Calculated properties

[r2SCAN+rVV10] orthorhombic Al₂Rb₂P₂S₉ (space group Pmn2₁): electrons per atom (filled shells, Rb 4p) = 6.0, band centre from the valence band top (filled shells, Rb 4p) = -9.80 eV, electrons per atom (filled shells, Al 3p) = 1.6, electrons per atom (filled shells, P 3p) = 2.8, electrons per atom (filled shells, S 3p) = 4.7, band centre from the valence band top (filled shells, S 3p) = -2.13 eV
[r2SCAN+rVV10 shifted to the HSE06 gap] trigonal Mo₂WTe₂Se₄ (space group P3m1): calculated onset above band gap = 0.67 eV, onset of direct absorption at 10 per μm = 1.68 eV, direct absorption at 589 nm = 28 per μm, efficiency of an ideal solar cell 0.5 μm thick by direct absorption = 15.7 %
[r2SCAN+U] rhombohedral RbNpO₁₁N₃ (space group R3̄c): magnetisation = 0.049 T
[DFT-r2SCAN] Na3PaS4 (space group Cmmm): hole mass (along b) = 3.2 m_e, hole mass (along c) = 3.4 m_e, hole mass (along a) = 4.0 m_e
[DFT-r2SCAN] NpSeF (space group P-6m2): distance to the next valence band of its spin = 0.00 eV
[DFT-r2SCAN] WMo2 (space group P-1): interband ε2 (0.5 eV) = 21, interband ε2 (0.75 eV) = 23, interband ε2 (1 eV) = 21, interband ε2 (1.25 eV) = 19, interband ε2 (1.5 eV) = 20, interband ε2 (2 eV) = 30
[r2SCAN+rVV10 shifted to the HSE06 gap] tetragonal Bi₅AgSr₈ (space group I4̄): refractive index at long wavelengths = 3.40, electronic permittivity = 11.5, refractive index at 589 nm = 3.49, birefringence at long wavelengths = 0.129, birefringence at 589 nm = 0.517, onset of direct absorption at 1 per μm = 1.30 eV
[DFT-r2SCAN] orthorhombic RhYbGe (space group Pnma): reflectance (450 nm) = 42 %, reflectance (550 nm) = 44 %, reflectance (633 nm) = 51 %, reflectance (650 nm) = 51 %
[DFT-r2SCAN] cubic Zn₃CuK₄F₁₂ (space group Im3̄m): volume = 13 Å³ per atom
[DFT-r2SCAN] YMg3Pd12 (space group P4/mmm): nearest neighbours (Mg–Pd) = 2.76 Å, nearest neighbours (Pd–Pd) = 2.76 Å, nearest neighbours (Y–Pd) = 2.83 Å
[r2SCAN+SOC] monoclinic IrSe₂F (space group C2/m): valence spin splitting = 0.00 meV, valence spin splitting coefficient α = 0.00 eV Å, conduction spin splitting = 0.00 meV, conduction spin splitting coefficient α = 0.00 eV Å
[r2SCAN+rVV10 shifted to the HSE06 gap] monoclinic TiCuKBr₆ (space group C2): calculated onset above band gap = 0.05 eV, onset of direct absorption at 10 per μm = 1.88 eV, direct absorption at 589 nm = 30 per μm, efficiency of an ideal solar cell 0.5 μm thick by direct absorption = 23.8 %
[DFT-HSE06] triclinic MnAg₂NaCl₆ (space group P1): sizes of the largest moments within atomic spheres (Mn) = 4.47 μB, sizes of the largest moments within atomic spheres (Ag) = 0.34 μB, sizes of the largest moments within atomic spheres (Cl) = 0.10 μB
[DFT-r2SCAN] cubic HfRhBa₂O₆ (space group Fm3̄m): electrons per atom (filled shells, Ba 5p) = 5.9, band centre from the Fermi level (filled shells, Ba 5p) = -11.26 eV, electrons per atom (filled shells, Rh 4d) = 7.0, band centre from the Fermi level (filled shells, Rh 4d) = -3.36 eV, electrons per atom (filled shells, Hf 5d) = 1.9, band centre from the Fermi level (filled shells, Hf 5d) = -3.96 eV
[DFT-r2SCAN] orthorhombic TiAgNa₂F₈ (space group Cmmm): field gradient Vzz (Na) = -0.41 ×10²¹ V/m², field gradient's asymmetry (Na) = 0.53, quadrupole coupling size (Na) = 1.03 MHz, highest NQR line (Na) = 0.536 MHz, field gradient Vzz (Ag) = 8.82 ×10²¹ V/m², field gradient's asymmetry (Ag) = 0.51
[DFT-r2SCAN] orthorhombic Sn₂Pr (space group Cmmm): interband ε2 (3 eV) = 15, interband ε2 (5 eV) = 8.6
[DFT-r2SCAN] hexagonal Zn₂NiSr₂As₃ (space group P6₃/mmc): volume = 22 Å³ per atom
[DFT-r2SCAN] tetragonal Al₂PdSc₃ (space group P4/mmm): plasma frequency = 3.57 eV, rms Fermi velocity = 4.77 ×10⁵ m/s, resistivity times mean free path = 19.2 ×10⁻¹⁶ Ω m², lowest plasma frequency = 3.11 eV, highest plasma frequency = 3.78 eV, resistivity times mean free path along best axis = 16.8 ×10⁻¹⁶ Ω m²
[DFT-HSE06] orthorhombic AlCsGeO₄ (space group Imm2): calculated band gap = 5.7 eV
[DFT-r2SCAN] rhombohedral Fe₈Zr₃Sc (space group R3m): mean Bader charge (Sc) = 1.44 e, mean Bader charge (Zr) = 1.31 e, mean Bader charge (Fe) = -0.67 e
[DFT-r2SCAN] monoclinic AgRuCa₄ (space group C2/c): nearest neighbours (Ca–Ru) = 2.87 Å, nearest neighbours (Ca–Ag) = 3.14 Å
[DFT-r2SCAN] monoclinic CuHf₄Ge₄ (space group C2/m): field gradient Vzz (Cu) = -2.94 ×10²¹ V/m², field gradient's asymmetry (Cu) = 0.29, quadrupole coupling size (Cu) = 15.6 MHz, highest NQR line (Cu) = 7.92 MHz
[DFT-r2SCAN] orthorhombic Sn₂CuPr (space group Cmcm): field gradient Vzz (Cu) = -0.62 ×10²¹ V/m², field gradient's asymmetry (Cu) = 0.79, quadrupole coupling size (Cu) = 3.29 MHz, highest NQR line (Cu) = 1.81 MHz
[DFT-r2SCAN] tetragonal Al₄Zn₃PdCa₂ (space group P4̄m2): permittivity at 633 nm (ε1) = -5.9, permittivity at 633 nm (ε2) = 18
[DFT-r2SCAN] Ti12AlSn3 (space group Pmmm): field gradient Vzz (Al) = -0.49 ×10²¹ V/m², field gradient's asymmetry (Al) = 0.02, quadrupole coupling size (Al) = 1.75 MHz, highest NQR line (Al) = 0.523 MHz
[DFT-r2SCAN] rhombohedral ZnAu₂Sr₄ (space group R3̄m): volume = 34 Å³ per atom
[DFT-HSE06] monoclinic Mn₈O₁₃F₃ (space group Pm): calculated least direct gap = 0.85 eV
[r2SCAN+U] magnesioferrite (Fe₂MgO₄): magnetic moment = 0.0 μB per atom; vs experiment: saturation moment per atom = 0.157 μB (spinel, extrapolated to 0 K)
[DFT-r2SCAN] tetragonal ordered Sc₃Ga₀.₂₅Al₀.₇₅ (space group P4/mmm): electrons per atom (filled shells, Sc 3d) = 1.9, band centre from the Fermi level (filled shells, Sc 3d) = -1.10 eV, electrons per atom (filled shells, Ga 4s) = 1.3, band centre from the Fermi level (filled shells, Ga 4s) = -6.37 eV, electrons per atom (filled shells, Ga 4p) = 2.9, band centre from the Fermi level (filled shells, Ga 4p) = -1.89 eV
[r2SCAN+rVV10 shifted to the HSE06 gap] ZrGeSeS3 (space group Cmc21): refractive index at long wavelengths = 2.87, electronic permittivity = 8.24, refractive index at 589 nm = 3.39, birefringence at long wavelengths = 0.319, birefringence at 589 nm = 0.875, onset of direct absorption at 1 per μm = 1.56 eV
[DFT-r2SCAN] monoclinic TbRbP₄O₁₂ (space group P2₁/c): mean Bader basin volume (Rb) = 26.9 Å³, mean Bader basin volume (Tb) = 13.4 Å³, mean Bader basin volume (P) = 2.9 Å³, mean Bader basin volume (O) = 15.6 Å³
[DFT-r2SCAN] cubic SnRh₆La₁₂ (space group Im3̄): states at the Fermi level per eV per atom of its element (La 5d) = 0.68, states at the Fermi level per eV per atom of its element (La 4f) = 0.053, states at the Fermi level per eV per atom of its element (Rh 4d) = 0.21, states at the Fermi level per eV per atom of its element (Sn 5s) = 0.003, states at the Fermi level per eV per atom of its element (Sn 5p) = 0.28